| crystal | system | method | remark | electric quadrupole coupling constant C_Q of the O-17 nucleus [MHz] |
|---|---|---|---|---|
| amorphous 1:3:6 indium-gallium-zinc oxide | O atom (bonded to 1 Ga and 2 Zn; 2.83 Å from the defect) at an O vacancy holding one H (charge +1; as H on metal; the missing O was bonded to 2 Ga and 2 Zn; nearest metals Ga at 1.8 Å, Ga at 2.3 Å, Zn at 2.3 Å, Zn at 2.5 Å and Zn at 3.2 Å) | HSE06 on r²SCAN geometries | such values missed their lab check; a learned potential made the glass | 5.04 |